Calculated properties

Compound; Space group; System; Method; Remark; Atomic spin population (Voronoi partitioning) [electrons]
diamond cubic Si; Fd-3m; C on Si's site next to a vacancy of Si, charge +1, spin 1/2, about C3v symmetry, nucleus: Si with 4 Si at 2.35 to 2.41 Å, 3.75 Å from the atom with the most spin, mean of 6 alike; DD-PBE0 on HSE06 geometries; sensitive to the k-mesh; 0.011